Calculated properties

| compound | space group | functional | ΔHf [eV atom⁻¹] |
|---|---|---|---|
| Bi3SbS6 | R-3m, #166 | PBE+D3(BJ) | -0.5 |